fully NH-covered TiN(111), with NH on the N sites that continue the bulk lattice, C atom (in C6H18N3Zr; bonded to 3 H and N; one of 6 alike) of the adsorbed product of the step N-H* + Zr(NMe2)4 → N-Zr(NMe2)3* + HNMe2, 1.08 nm⁻² coverage
functional: RPBE ΔSCF on r2SCAN+rVV10 geometries
remark: its lab check passed, but had no case like this; an idealized termination; the product may have lower forms; the hole is probably overscreened in this small cell
C 1s core-level binding energy (CLBE, Fermi-level reference, aligned to one measured peak): 286.06 eV

amorphous indium gallium oxide with an atomic In:Ga ratio of 2:1, undefected host, quenched structure no. 4
functional: HSE06 ΔSCF on r2SCAN geometries
remark: such values missed their lab check; a learned potential made the glass
Δ(ΔBE) vs. crystalline In2O3 (mean O 1s BE minus mean In 3d BE): -0.05 eV
change in mean [BE(O 1s) − BE(Ga 2p)] vs. crystalline β-Ga2O3: -0.42 eV

Ir(cyclo[C(CH2)CHCHCHCH])(cod) adsorbed on Ir(100), cod: 1,5-cyclooctadiene
functional: rev-vdW-DF2
remark: an adsorbate's ring lies on the surface, and has nearly left its metal
Bader charge on the adsorbate (net): -0.07 e
work function change upon adsorption at one adsorbate per 1.86 nm²: -1.27 eV
largest harmonic frequency of the adsorbed species: 3108 cm-1

second transition state in the aqueous cleavage of the Ge-O bond of Ge(OH)3-OSiH3 (a cluster model of SiGe's oxide) by water, 4 further explicit waters, in pure water, associative path; at this point: 2 H transfers
functional: B3LYP-D4/C-PCM
length of the Ge–O bond to the leaving group: 1.888 angstrom
imaginary frequency (absolute value): 494 cm-1

cleavage of SiH2I2* into SiH2I* + I* on a tetragonal MoSi2(112) slab terminated by Si and pre-covered by 1.8 C6H6 per nm², periodic surface cell of 1.65 square nanometres
functional: RPBE//rev-vdW-DF2
remark: the reactant is unbound in this method, so this means little
activation energy (E_a) relative to the adsorbed reactant state: 0.23 eV

zirconium disilicide (ZrSi2) (Cmcm), migration of the boron interstitial, parallel to [100], the direction of highest diffusivity, in 1 bar B2H6 + 1 bar H2, treated as a dilute solid solution with no compound phases, at equilibrium B replaces one Si and pushes it off its site
functional: r2SCAN+rVV10 + harmonic transition-state theory on rescaled r2SCAN geometries and vibrations
remark: not checked against measurements; one saddle of the network is mostly a move of host atoms, with an assumed prefactor; an unconverged hop may be higher
log₁₀[Φ/(atoms m⁻¹ s⁻¹)] at 100 °C: -19.0
log₁₀[Φ/(atoms m⁻¹ s⁻¹)] at 400 °C: 2.1
log₁₀[Φ/(atoms m⁻¹ s⁻¹)] at 800 °C: 12.1

an O vacancy with added NH near the interface of HfO2/SiO2 on Si(001) (model 2), 0.0 Å into the Si from interface 1, the upper (001) face of Si against SiO2
functional: HISS
remark: one site in one model; one charge is only metastable; the passivant doesn't stay bonded at the defect; the same calculation in HSE06 missed its lab check
(+1/0) charge transition level above the Si VBM: -1.80 eV
(0/-1) charge transition level above the Si VBM: 3.13 eV
(0/-2) charge transition level above the Si VBM: 2.40 eV
(-1/-2) charge transition level above the Si VBM: 1.68 eV

C5H6 adsorbate on the aluminum-terminated NiAl (100) surface
functional: RPBE//rev-vdW-DF2
remark: the same calculation in rev-vdW-DF2 missed its lab check
adsorption energy (negative values indicate binding): -1.60 eV
formation energy (reference species: CH4(g), H2(g)): 4.90 eV

amorphous InGaZnO4 (cooled at 3 K/ps), O atom (neighbours Ga at 1.87 Å (which has 4 O), Zn at 1.99 Å (5 O), In at 2.22 Å (6 O), In at 2.29 Å (6 O)), defect-free, quenched sample 8, 1 eV broadening, energy scale calibrated to ZnO's measured peak
functional: r2SCAN with half a core hole
remark: such values missed their lab check; a learned potential made the glass
rising-edge energy at 0.25 Mb in the O K-edge absorption spectrum: 532.48 eV
intensity-weighted mean energy of the O K-edge absorption (528–548 eV): 538.96 eV
photon energy of the 1st of 2 absorption maxima at the oxygen K edge: 537.7 eV
O K-edge XAS peak position (peak 2 of 2): 546.7 eV

α-Al2O3 (R-3c), Hf on Al's site next to Mg on Al's site, charge -1, spin 1/2, about C3 symmetry, nucleus: Al with 6 O at 1.85 to 1.98 Å, 5.07 Å from the atom with the most spin, mean of 3 alike
functional: hybrid DFT (HSE06)
remark: the isotropic part lacks core polarization
a_iso(²⁷Al): 3.72 MHz
²⁷Al anisotropic hyperfine constant b (A∥ = a + 2b): 0.29 MHz

step SiH2I2* → SiH2I* + I* on O-precovered CsCl-type RuSi(110) (Ru/Si termination, 12.3 O nm⁻²), periodic surface cell of 0.97 square nanometres
functional: rev-vdW-DF2
remark: this method missed its lab check on clean surfaces' barriers; the surface itself rearranges; the layer rearranges into a lower form than its reference; it may split as it lands; the layer has a lower arrangement that the search missed; counts from the reactant's rearranged layer; the search may have missed a lower arrangement of the layer; may include a further rebuilding of the surface
activation energy (E_a) relative to the adsorbed reactant state: 1.47 eV

amorphous mixed oxide of indium, gallium and zinc in the atomic proportions 2:1:3, In atom (bonded to 5 O; 2.92 Å from the defect) at interstitial H (charge -1; as a hydroxyl; nearest metals Zn at 2.5 Å, Ga at 2.7 Å, Zn at 2.7 Å, In at 2.9 Å and In at 2.9 Å)
functional: DFT (r2SCAN)
remark: not checked against measurements; a learned potential made the glass; it may ionize in a larger cell; metals trap two of the electrons, and in HSE06 such forms are almost never as stable as charge +1; includes a lasting rearrangement of the glass; without the cell's charged background, about 0.2 eV higher per unit of positive charge; with the core hole its sign may differ
In 1s BE shift (initial state only) vs. mean In BE of the defect-free film: -0.30 eV
initial-state chemical shift of the In 1s XPS binding energy from the same atom's defect-free value: -0.06 eV

luzonite Ga0.75Al0.25As (P-43m), antimony-for-aluminum substitution (Sb_Al), alloy with ordered site occupancies
functional: hybrid DFT (HSE06)
emission bandwidth at 300 K for hole capture by a center of charge +1: 0.25 eV

Si–Si bond scission by NH2O⁻ in water for the silicon model cluster SiHF2–SiH3, 3 additional explicit H₂O, etchant at 1 mol L⁻¹, associative reaction path
functional: r2SCAN-D4/SMD//B3LYP-D4
remark: this method missed its lab check
Gibbs free energy of the product complex relative to the separated reactants at 25 °C: -159.9 kJ/mol

MoCl5 adsorbed on Mo(321) precovered with 10.8 NH per nm², 1.11 nm² cell
functional: RPBE//rev-vdW-DF2
remark: the same calculation in rev-vdW-DF2 missed its lab check on clean surfaces; the layer rearranges into a higher form than its reference, and a lower one may exist
adsorption energy (negative values indicate binding): -1.29 eV

amorphous mixed oxide of indium, gallium and zinc in the atomic proportions 1:3:6, O atom (bonded to 1 In, 1 Ga and 2 Zn at 1.89 to 2.36 Å), undefected host, quenched structure no. 6
functional: LAK on r2SCAN geometries
remark: such values missed their lab check; a learned potential made the glass
¹⁷O quadrupolar coupling constant C_Q: 3.14 MHz

bare Pt(111), ordered monolayer of the carboxylic acid C12H24O3 (R-COOH → RCOO* + ½ H2, R = 11-hydroxyundecyl), 3.75 molecules per nm², 1 per cell
functional: BEEF-vdW on rev-vdW-DF2 geometries
remark: not checked against measurements
average reaction energy per adsorbate (uncoated surface and gas as reference, negative = favourable): -0.70 eV
work function of the bare surface: 5.92 eV

gallium arsenide (GaAs), sulfur–nitrogen defect pair (S_As–N_As), charge 0, spin 1/2, about Cs symmetry, nucleus: S with 4 Ga at 2.42 to 2.72 Å, part of the defect, 2.72 Å from the atom with the most spin
functional: r2SCAN on HSE06 geometries
remark: this charge is never the stable one; probably depends on the cell's size; the isotropic part lacks core polarization
isotropic ³³S hyperfine constant: 70.3 MHz
b(³³S) [A∥ = a + 2b]: 2.44 MHz

Ru(chd)(CO)3* → Ru(cyclo[CH2CHCHCHCHCH])(CO)3* + H* on Ru(0001) with 3.8 CO nm⁻² preadsorbed, 1.59 nm² cell, chd: 1,3-cyclohexadiene
functional: rev-vdW-DF2
transition-state C–H bond length for the bond being broken: 1.41 angstrom
modulus of the imaginary harmonic frequency of the transition structure on a rigid slab: 564 cm-1
net Bader charge of the adsorbate at the transition state: -0.81 e
zero-point vibrational energy correction to the forward reaction barrier: -0.19 eV

copper dialuminide (CuAl2) (I4/mcm), random distribution of Nb on the Al sublattice, c = 6.2/100 per lattice site, or 9% relative to Al sites only
functional: DFT-PBEsol
Fermi-level DOS per atom: 0.38 states/(eV atom)

amorphous Ga-Zn oxide (Ga:Zn = 5:1), O atom (neighbours Ga at 1.86 Å (which has 4 O), Ga at 1.86 Å (4 O), Ga at 1.95 Å (5 O)), defect-free, quenched sample 4, rearranged to a lower form, 1 eV broadening, energy scale calibrated to ZnO's measured peak
functional: r2SCAN with half a core hole
remark: not checked against measurements; a learned potential made the glass
σ_peak (O K-edge absorption, 1st of 4 peaks): 0.96 Mb
O K-edge XANES peak height (absolute cross section, 2nd of 4 peaks): 1.11 Mb
σ_peak (O K-edge XAS, peak 3 of 4): 1.08 Mb
σ_abs at the 4th of 4 O K-edge maxima: 0.51 Mb

SiH2I on Co/Si-terminated CoSi(100) with 3.4 preadsorbed CO per nm², periodic surface cell of 1.17 square nanometres
functional: rev-vdW-DF2
Bader charge on the adsorbate (net): 0.09 e
work-function difference between the surface with and without the adsorbate: -0.23 eV
largest harmonic frequency of the adsorbed species: 2155 cm-1

ordered AlSb0.5As0.5 (P-4m2), silicon-for-aluminum substitution (Si_Al), alloy with ordered site occupancies
functional: hybrid DFT (HSE06)
remark: this method missed its lab check
highest stable defect charge state: 1 e
lowest stable defect charge state: 0.00 e

clean Ge(001)-2×1, band of the Ge-Si stretch of SiH2 bonded to Ge and Si (one mode per cell) at the reacting site after the step Si2H6(g) → Si2H5* + H* (at neighbouring atoms of two dimers in one row (bare Ge and bare Ge)), 2.6 nm² cell
functional: DFT-PBEsol
remark: not checked against measurements; the product may have lower forms
infrared intensity per cell for polarization perpendicular to the surface: 0.2 km/mol

indium nitride (InN), manganese interstitial defect (Mn_i)
functional: r2SCAN with HSE06 band edges
remark: a lower state may be missing; a further charge may be stable; this method missed its lab check
lowest stable defect charge state: 1 e

single Rh impurity in phosphosilicate glass at 1 P : 8 Si, q = +2, midgap Fermi level, mean over the most stable site in each supercell
functional: r2SCAN+rVV10 on r2SCAN geometries
remark: not checked against measurements; the glass is a bond-switching model
solution energy with bulk rhodium as the reference state: 5.27 eV
insertion energy relative to an isolated Rh atom: -0.52 eV

ordered Mg0.5Zn0.5Se (P-4m2), iridium-for-zinc substitution (Ir_Zn), alloy with ordered site occupancies
functional: r2SCAN+rVV10 with HSE06 band edges
highest stable defect charge state: 2 e
lowest stable defect charge state: -1 e

silicon (Si), nickel–gallium defect pair (Ni_i–Ga_Si), total magnetization (μB): 1 for q = 0, 0 for q = -1
functional: HISS + one-dimensional multiphonon theory with HSE06 coupling
remark: other routes probably dominate; depends on where the coupling is taken; such values missed their lab check badly, and real capture can be far faster
σ_n (direct multiphonon, 300 K, q = 0): 2.4e-19 cm²

polar orthorhombic hafnia (Pca21), carbon–carbon defect pair (C_O–C_O), defect charge +4, O site with CN = 4, C1 point symmetry
functional: RPBE at r2SCAN's lattice
d(C–C) at the defect: 1.353 angstrom

amorphous Si3N4 with 4.3 F and 4.3 NH per nm², etch step H(g) → H (on the site's neighbour N), with none of the surface's bonds parted (the first reaction of H• near the Si-N back bond (to *NH) of (*N)2(*NH)SiF), near the site: one N that starts bonded to H at 1.01, Si at 1.69 and Si at 1.71 Å, 1.16 nm² cell
functional: RPBE//r2SCAN+rVV10
remark: not checked against measurements; its edge-sharing tetrahedra may be unusually reactive; one patch of a glass that a learned potential made; one site of one small amorphous model; the surface is metastable, as it has a lower form
reaction energy ΔE_r (product relative to isolated reactants): -0.61 eV

magnesium oxide (MgO), chromium interstitial defect (Cr_i), most stable configuration on the diffusion path
functional: DFT (r2SCAN)
remark: the supercell may bias an open shell's anisotropy; not checked against measurements
lowest principal value of the defect elastic dipole, q = +1, Fermi energy at the valence-band maximum (expansion positive): 19.6 eV
elastic dipole tensor, middle principal component, q = +1, E_F at VBM, positive if the defect expands the lattice: 33.8 eV
maximum principal elastic dipole, charge +1, E_F − E_VBM = 0 (positive for expansion): 35.0 eV

titanium disilicide (TiSi2) (Cmcm), rhodium diffusion via vacancies, on the Ti site, paired with a V_Ti, axes a < c < b
functional: RPBE on r2SCAN geometries
remark: not checked against measurements
vacancy–solute binding energy, positive for attraction: 0.10 eV